Q: What does r2SCAN give for Sr₄FeO₆ (space group R-3c)?
A: The density is 5.22 g/cm³ and the cohesive energy is 5.23 eV/atom.

Task: estimate the r²SCAN+rVV10 result for BaGeN₂ (space group Cmce) (spin polarisation off).
Answer: density 6.01 g/cm³ and cohesive energy 4.71 eV/atom

Q: What does PBEsol give for ZrNi₃Ge₂ (space group C2/m)?
A: The density is 8.37 g/cm³, the energy above competing phases is 24 meV/atom and the states at Fermi level is 0.60 per eV per atom.

As measured, CaWO4 (scheelite, I41/a) has a density of 6.01 g/cm³.
Task: estimate the r2SCAN result for CaWO₄ (calcium tungstate) (space group C2/c).
Answer: density 6.29 g/cm³, energy above competing phases 59 meV/atom and cohesive energy 6.39 eV/atom

Q: What does r²SCAN+U give for Co3Ga4(PO4)6 (space group P-1)?
A: The density is 4.28 g/cm³ and the energy above competing phases is 9 meV/atom.

Task: estimate the r2SCAN result for SmMo₆Se₄S₄ (space group P1).
Answer: density 6.38 g/cm³ and energy above competing phases 10 meV/atom

Task: estimate the r2SCAN result for Sc4NiCu (space group F-43m).
Answer: density 4.41 g/cm³, energy above competing phases 12 meV/atom, cohesive energy 4.36 eV/atom and states at Fermi level 0.94 per eV per atom

Q: What does r2SCAN give for Zr3TaN4 (space group R-3m)?
A: The density is 9.10 g/cm³, the energy above competing phases is 98 meV/atom, the cohesive energy is 7.23 eV/atom and the states at Fermi level is 0.34 per eV per atom.

Q: What does r2SCAN give for SrAu₂F₈ (space group I422)?
A: The density is 5.78 g/cm³, the energy above competing phases is 7 meV/atom and the cohesive energy is 3.50 eV/atom.

Task: estimate the r2SCAN result for Nb₇P₄ (space group C2/m).
Answer: density 7.41 g/cm³, energy above competing phases -3 meV/atom, cohesive energy 6.30 eV/atom and states at Fermi level 0.53 per eV per atom

Task: estimate the r2SCAN result for PdSn₃ (space group Cmce).
Answer: density 8.36 g/cm³, energy above competing phases 50 meV/atom, cohesive energy 3.67 eV/atom and states at Fermi level 0.38 per eV per atom

Q: What does r2SCAN give for La₂Ir₇ (space group R-3m)?
A: The density is 16.39 g/cm³, the energy above competing phases is 20 meV/atom, the cohesive energy is 6.92 eV/atom and the states at Fermi level is 0.88 per eV per atom.

Q: What does r2SCAN give for Zr₃₀PO₁₂N₃₀ (space group P1) (spin polarisation off)?
A: The density is 6.39 g/cm³, the cohesive energy is 7.00 eV/atom and the states at Fermi level is 0.082 per eV per atom.

Task: estimate the r2SCAN result for Ti3N2 (space group Immm).
Answer: density 5.03 g/cm³, energy above competing phases 4 meV/atom, cohesive energy 6.40 eV/atom and states at Fermi level 0.46 per eV per atom

Task: estimate the r²SCANh result for Sr₄Sn₁₁MoO₁₆ (space group P1).
Answer: density 5.62 g/cm³ and energy above competing phases 198 meV/atom

Q: What does r2SCAN give for Sr₃PbNiO₆ (space group R-3c)?
A: The density is 6.72 g/cm³, the energy above competing phases is 0 meV/atom and the cohesive energy is 4.93 eV/atom.

Q: What does r2SCAN give for SrMg₈Al₄ (space group I4/mmm)?
A: The density is 2.27 g/cm³, the energy above competing phases is 17 meV/atom, the cohesive energy is 2.38 eV/atom and the states at Fermi level is 0.40 per eV per atom.

Q: What does r2SCAN give for Mg₂In₂Te₅ (space group P-3m1)?
A: The density is 5.08 g/cm³, the energy above competing phases is 32 meV/atom and the cohesive energy is 2.88 eV/atom.

Task: estimate the vdW-DF-cx result for GeSb₂Se₄ (space group R-3m).
Answer: density 5.96 g/cm³ and energy above competing phases -2 meV/atom

Task: estimate the r2SCAN result for CrB-type LaGa (space group Cmcm).
Answer: density 6.18 g/cm³, energy above competing phases -13 meV/atom, cohesive energy 4.08 eV/atom and states at Fermi level 0.65 per eV per atom

Q: What does PBEsol give for Ti₂AuBe₂ (space group P4/mbm)?
A: The density is 7.99 g/cm³, the energy above competing phases is -54 meV/atom and the states at Fermi level is 0.47 per eV per atom.

Task: estimate the r²SCAN+rVV10 result for ScTi₃N₄ (space group Pm-3m).
Answer: density 5.16 g/cm³, energy above competing phases 34 meV/atom, cohesive energy 6.82 eV/atom and states at Fermi level 0.38 per eV per atom

Q: What does r2SCAN give for Pd₅SiSb (space group P4/mmm)?
A: The density is 10.25 g/cm³, the energy above competing phases is 3 meV/atom, the cohesive energy is 4.50 eV/atom and the states at Fermi level is 0.35 per eV per atom.

As measured, Ba2Ti3O8 (phase not stated) has a density of 5.91 g/cm³.
Task: estimate the r2SCAN result for Ba2Ti3O8 (space group C2/m).
Answer: density 4.83 g/cm³, energy above competing phases 77 meV/atom and cohesive energy 6.47 eV/atom